{"formula": "ordered Cs₀.₅Na₀.₅NbO₃", "sg": "Pm", "xc": "SG4", "remark": "doubtful", "orientationally averaged effective hole mass (harmonic average) [m_e]": 1.638}